- oxygen vacancy near the interface of germanium (001) with HfO2, 1.2 Å into the amorphous HfO2 from interface 1, the upper (001) face of Ge against HfO2, at a site bonded to 1 Ge + 1 Hf: HISS (remark: one site in one model; a metastable level in HSE06; not converged with the cell's size; the same calculation in HSE06 missed its lab check) +1/0 CTL with respect to the VBM of Ge 0.55 eV
- interstitial H near the Ge(110)/GeO2 interface, site in a-GeO2 at 1.8 Å from interface no. 2, coordinated by 1 O in the +1 state and by 1 O in the -1 state: HISS (remark: one site in one model; a metastable level in HSE06; the H stays a proton, with its electrons on the stack's own atoms; the same calculation in HSE06 missed its lab check) 0/-1 CTL with respect to the VBM of Ge 0.77 eV
- interstitial H near the Ge(001)/Al2O3 interface, within amorphous Al2O3, 0.0 Å from interface 2 (Ge (001), lower face, against Al2O3), bonding to 1 O for Q = +1 and to 1 Ge for Q = -1: HISS (remark: one site in one model; one charge is only metastable; its depth differs with its charge; the same calculation in HSE06 missed its lab check) +1/-1 CTL with respect to the VBM of Ge 1.03 eV